{"formula": "Ba3Sn2", "sg": "P43212", "xc": "strained cells' levels (r2SCAN, without spin-orbit coupling)", "hole deformation potential Ξ_h [eV]": 2.1}
{"formula": "ZnInAsSe", "sg": "R3m", "xc": "strained cells' levels (r2SCAN, without spin-orbit coupling)", "hole deformation potential Ξ_h [eV]": 3.1}
{"formula": "Rb2Te3", "sg": "Pnma", "xc": "strained cells' levels (r2SCAN, without spin-orbit coupling)", "hole deformation potential Ξ_h [eV]": 0.8}
{"formula": "Mg4GeSi", "sg": "R-3m", "case": "temperature: 300, bands: hse06, carriers: holes, doping: 19", "xc": "strained cells' levels (r2SCAN, without spin-orbit coupling)", "hole deformation potential Ξ_h [eV]": 3.0}
{"formula": "Cu2CdGeTe2S2", "sg": "C2", "case": "temperature: 600, bands: hse06, carriers: holes, doping: 19", "xc": "strained cells' levels (r2SCAN, without spin-orbit coupling)", "hole deformation potential Ξ_h [eV]": 2.2}
{"formula": "Sr3As4", "sg": "Fdd2", "xc": "strained cells' levels (r2SCAN, without spin-orbit coupling)", "hole deformation potential Ξ_h [eV]": 1.6}
{"formula": "La3Au3Sb4", "sg": "I-43d", "xc": "strained cells' levels (r2SCAN, without spin-orbit coupling)", "hole deformation potential Ξ_h [eV]": 1.1}
{"formula": "Li2SrGeTe4", "sg": "I-42m", "xc": "strained cells' levels (r2SCAN, without spin-orbit coupling)", "hole deformation potential Ξ_h [eV]": 0.6}
{"formula": "Ba4PdO6", "sg": "R-3c", "xc": "strained cells' levels (r2SCAN, without spin-orbit coupling)", "hole deformation potential Ξ_h [eV]": 0.7}
{"formula": "Cu2InGaTeS3", "sg": "P1", "xc": "strained cells' levels (r2SCAN, without spin-orbit coupling)", "hole deformation potential Ξ_h [eV]": 1.8}
{"formula": "YZrO3", "sg": "C2", "xc": "strained cells' levels (r2SCAN, without spin-orbit coupling)", "hole deformation potential Ξ_h [eV]": 0.6}
{"formula": "HgBeTe2", "sg": "I-42d", "xc": "strained cells' levels (r2SCAN, without spin-orbit coupling)", "hole deformation potential Ξ_h [eV]": 1.8}
{"formula": "MgCdSi2As4", "sg": "I-4", "xc": "strained cells' levels (r2SCAN, without spin-orbit coupling)", "hole deformation potential Ξ_h [eV]": 1.5}
{"formula": "Sr3Al2P4", "sg": "C2/c", "xc": "strained cells' levels (r2SCAN, without spin-orbit coupling)", "hole deformation potential Ξ_h [eV]": 2.7}
{"formula": "Mg2HgSe3", "sg": "Cc", "xc": "strained cells' levels (r2SCAN, without spin-orbit coupling)", "hole deformation potential Ξ_h [eV]": 1.6}
{"formula": "GeSi7", "sg": "P-43m", "xc": "strained cells' levels (r2SCAN, without spin-orbit coupling)", "hole deformation potential Ξ_h [eV]": 3.2}
{"formula": "CdGaSbTe", "sg": "R3m", "xc": "strained cells' levels (r2SCAN, without spin-orbit coupling)", "hole deformation potential Ξ_h [eV]": 2.2}
{"formula": "InGeTe3", "sg": "P-31m", "xc": "strained cells' levels (r2SCAN, without spin-orbit coupling)", "hole deformation potential Ξ_h [eV]": 2.0}
{"formula": "SiSe (silicon monoselenide)", "sg": "Pnma", "xc": "strained cells' levels (r2SCAN, without spin-orbit coupling)", "hole deformation potential Ξ_h [eV]": 5.0}
{"formula": "CaPb3Te4", "sg": "Cmmm", "xc": "strained cells' levels (r2SCAN, without spin-orbit coupling)", "hole deformation potential Ξ_h [eV]": 2.1}
{"formula": "chalcopyrite magnesium silicon arsenide", "sg": "I-42d", "xc": "strained cells' levels (r2SCAN, without spin-orbit coupling)", "hole deformation potential Ξ_h [eV]": 2.1}
{"formula": "SnGeO3", "sg": "R-3", "xc": "strained cells' levels (r2SCAN, without spin-orbit coupling)", "hole deformation potential Ξ_h [eV]": 4.1}
{"formula": "stannite-type CuZn2InSe4", "xc": "strained cells' levels (r2SCAN, without spin-orbit coupling)", "hole deformation potential Ξ_h [eV]": 1.7}
{"formula": "Cu2InGaS4", "sg": "I-4", "xc": "strained cells' levels (r2SCAN, without spin-orbit coupling)", "hole deformation potential Ξ_h [eV]": 1.6}